MACE-MPA-0 (machine-learned potential) gives InGa2AlO6 [No. 146] a bulk modulus of 186 GPa. HSEsol gives TaIrO4 [Pmn21] a theoretical band gap of 0.00 eV.